{"compound": "SrSi2(001) surface", "space_group": "P4332, no. 212", "system": "t_film = 6.5 Å", "method": "revTPSS", "work function φ [eV]": 3.31}